Simulation summary

gas-phase dissociative electron attachment e⁻ + Hthd → (CH3)3CC(OH)CHCO⁻ (rearranged) + tBu, parent molecule: 2,2,6,6-tetramethyl-3,5-heptanedione (enol)
functional: B2GP-PLYP-D3(BJ)//ωB97X-D3(BJ)
remark: not checked against measurements
thermochemical threshold energy at 0 K: 0.67 eV

W(CO)₆/Mo(110), clean surface, non-dissociative adsorption, θ = 0.89 nm⁻²
functional: rev-vdW-DF2
remark: the same calculation in r2SCAN+rVV10 missed its lab check; partly dissociated, with a bond stretched by over 18%
adsorption energy (negative if bound): -4.75 eV

single Ta adatom on a free-standing pristine InSe monolayer
functional: rev-vdW-DF2 on r2SCAN+rVV10 geometries
remark: the same calculation in r2SCAN+rVV10 missed its lab check; the atom pulls one of the sheet's from its place; a lower state that displaces an atom of the sheet isn't counted
binding energy (at its deepest site, against the free atom, positive if bound): 4.87 eV

amorphous InGaZnO4 (cooled at 3 K/ps), O atom (bonded to 3 In and 1 Zn; 3.40 Å from the defect) at an O vacancy holding two H (charge 0; as two H on metals; the missing O was bonded to 2 In and 1 Zn; nearest metals In at 2.0 Å, In at 2.1 Å, Zn at 2.2 Å, Ga at 2.9 Å and Zn at 3.3 Å)
functional: r²SCAN
remark: not checked against measurements; a learned potential made the glass; with the core hole its sign may differ
initial-state O 1s binding-energy shift (relative to its element's mean in the defect-free film): -0.16 eV
initial-state O 1s binding-energy shift (relative to the same atom without the defect): 0.17 eV

gaseous SbHF⁺, singlet, cation of: fluorohydridoantimony
functional: ωB97X-D3(BJ)
Hirshfeld charge on the Sb atom: 1.12 e
Hirshfeld charge on the H atom: 0.02 e
Hirshfeld charge on the F atom: -0.14 e

amorphous In-Ga-Zn-O (In:Ga:Zn = 2:1:1), O atom (bonded to 3 In and 1 Zn at 1.96 to 2.32 Å), quenched structure 6, no defects
functional: r²SCAN
remark: such values missed their lab check; a learned potential made the glass
quadrupole coupling C_Q of ¹⁷O: 2.29 MHz
field-gradient asymmetry η: 0.57

dissociation of adsorbed CH₃CNHCH₃ into adsorbed CH₃CNHCH₂ and H on Rh(111)
functional: harmonic transition-state theory on optB88-vdW//rev-vdW-DF2
remark: the same calculation in rev-vdW-DF2 missed its lab check on barriers
log10 of the forward rate constant in s⁻¹ (200 °C): 4.1
log10 of the forward rate constant in s⁻¹ (300 °C): 5.6
log10 of the forward rate constant in s⁻¹ (400 °C): 6.6
log10 of the backward rate constant in s⁻¹ (300 °C, per site at unit coverages): 5.7

transfer of SiCl₂ from adsorbed cyclo[CH(SiCl₂)CHCHCHCH] to the Ni-terminated (100) face of δ-Ni₂Si (axis order b < a < c) to leave adsorbed Cp
functional: rev-vdW-DF2
remark: this method missed its lab check
activation barrier from the adsorbed reactant: 1.32 eV

thermal AB-cycle ALD of Mo₃Si (A = MoCl₄, B = SiH₂I₂) on Si-terminated Mo₃Si(110), doses: 10 Pa for 2 s then 100 Pa for 10 s, with 5 s purges
functional: a mean-field microkinetic model on optB88-vdW//rev-vdW-DF2 (worse than guessing on published processes)
remark: this model missed its lab check; some by-products' volatility is assumed; self-limited growth, off the film's composition; the amount may depend on the film's assumed reach
net Mo growth per cycle (200 °C): 16 atoms/nm²
net Si growth per cycle (200 °C): 31 atoms/nm²
net Mo growth per cycle (300 °C): 21 atoms/nm²
net Si growth per cycle (300 °C): 41 atoms/nm²
net Mo growth per cycle (400 °C): 20 atoms/nm²
net Si growth per cycle (400 °C): 39 atoms/nm²

amorphous In-Ga-Zn-O (In:Ga:Zn = 1:1:2), Zn atom (bonded to 4 O; 2.94 Å from the defect) at interstitial H (charge -1; as H on metal; nearest metals Zn at 1.7 Å, In at 1.9 Å, Zn at 2.3 Å, Zn at 2.9 Å and Ga at 3.1 Å)
functional: HSE06 on r2SCAN geometries
remark: such values missed their lab check; a learned potential made the glass; usually not the lowest form at this charge; includes a lasting rearrangement of the glass
quadrupole coupling C_Q of ⁶⁷Zn: 28.9 MHz

Lu5Tl3 (P63/mcm), r2SCAN structure
functional: HSE
product ρλ of resistivity and mean free path (constant mean free path, along a): 30.9 ×10⁻¹⁶ Ω m²
product ρλ of resistivity and mean free path (constant mean free path, along c): 30.3 ×10⁻¹⁶ Ω m²
product ρλ of resistivity and mean free path (constant mean free path, from the conductivity's mean over directions): 30.7 ×10⁻¹⁶ Ω m²

amorphous TiO₂ film surface with an areal OH density of 4.1/nm², MoCl5 adsorbed on a full inhibitor layer of trimethoxy(propyl)silane (bound by Si(nPr)(OMe)3 + H* → SiC5H13O2* + CH4O; 2.0 per nm²), 1.46 nm² periodic slab, gas held at 10 Pa
functional: transition-state theory on HSE06-D3(BJ)//r2SCAN+rVV10
remark: not checked against measurements; one patch of a glass that a learned potential made; with estimated vibrations
log10 of the equilibrium fractional coverage by the intact molecule, ignoring reactions (400 °C): -7.0

zinc-blende GaP (F-43m), H on P's site, charge +2, H relaxed off the site
functional: r²SCAN
displacement of H from the lattice site: 0.65 Å

baddeleyite-type HfO₂, In atom occupying a Hf lattice site adjacent to a Si atom occupying a Hf lattice site, charge -1, C1 symmetry, atom: the defect's Si, with 4 O as neighbours
functional: r²SCAN
on-site force constant (stiffest axis, with all other atoms held): 40.5 eV/Å²
on-site force constant (middle axis, with all other atoms held): 36.6 eV/Å²
on-site force constant (softest axis, with all other atoms held): 28.0 eV/Å²

gaseous GeCpMe3⁺, doublet, cation of: (cyclopentadienyl)trimethylgermane
functional: ωB97X-D3(BJ)
Hirshfeld charge on the Ge atom: 0.47 e
Hirshfeld charge on the cyclopentadienyl ligand: 0.58 e
Hirshfeld charge on each methyl ligand: -0.01 e
Hirshfeld spin population on the Ge atom: 0.01
Hirshfeld spin population on the cyclopentadienyl ligand: 0.98
Hirshfeld spin population on each methyl ligand: 0

amorphous In-Ga-Zn oxide (In:Ga:Zn = 1:3:6), Ga atom (bonded to 4 O; 3.93 Å from the defect) at an O vacancy (charge 0; the missing O was bonded to 2 In, 1 Ga and 1 Zn; nearest metals Zn at 1.8 Å, In at 1.8 Å, Ga at 2.3 Å, In at 2.6 Å and Zn at 3.3 Å)
functional: r²SCAN
remark: such values missed their lab check; a learned potential made the glass; it may ionize in a larger cell
quadrupole coupling C_Q of ⁷¹Ga: 18.1 MHz
field-gradient asymmetry η: 0.29